Computed values

| Compound | Case | Theory | Remark | ¹⁷O quadrupolar coupling constant C_Q [MHz] |
|---|---|---|---|---|
| amorphous InGaZnO4 of low density (5.53 g/cm³) | O atom (bonded to 1 In, 1 Ga and 1 Zn; 3.60 Å from the defect) at interstitial H (charge -1; as a hydroxyl; nearest metals Zn at 2.5 Å, Zn at 2.5 Å, In at 2.6 Å, Ga at 2.7 Å and Ga at 2.9 Å) | HSE06 on r²SCAN geometries | such values missed their lab check; a learned potential made the glass; metals trap two of the electrons, and in HSE06 such forms are almost never as stable as charge +1 | 5.94 |